Computed values

Task: estimate the PBEsol result for Cs2ZnS2 (space group Ibam) (remark: doubtful).
Answer: directionally averaged hole effective mass (harmonic mean) 1.656 mₑ

Task: estimate the LAK result for Ga2B2P3Sb (space group R3m) (+4.5% biaxial strain in the (0001) plane, other dimensions held).
Answer: directionally averaged hole effective mass (harmonic mean) 0.224 mₑ